Calculated properties

Cd3SrCl8 (space group R-3m) / HSE06 / calculated energy gap: 4.82 eV
Cr2C (space group P-31m) / r2SCAN / calculated energy gap: 0.00 eV
GaMnCoO4 (space group P4122) / HSE06 / calculated energy gap: 3.28 eV
IrScNa2O6 (space group I4/m) / HSE06 / calculated energy gap: 0.00 eV
Sr2AuScO6 (space group Fm-3m) / HSE06 / calculated energy gap: 3.27 eV
FeWP2O8 (space group P21/m) / HSE06 / calculated energy gap: 1.65 eV
ZnFe14Ge (space group Cmmm) / r2SCAN / calculated energy gap: 0.00 eV
Zn6Sr2Si3 (space group P-62m) / r2SCAN / calculated energy gap: 0.00 eV